Calculated properties

[HSE06 on r2SCAN geometries] amorphous InGaZnO4, O atom (bonded to 2 In and 1 Ga; 2.75 Å from the defect) at interstitial H (charge +1; as a hydroxyl; nearest metals In at 2.6 Å, In at 2.6 Å, In at 2.8 Å, Ga at 3.3 Å and In at 3.3 Å) (remark: such values missed their lab check; a learned potential made the glass; the sign means little, as η is near 1): quadrupole coupling C_Q of ¹⁷O = 3.98 MHz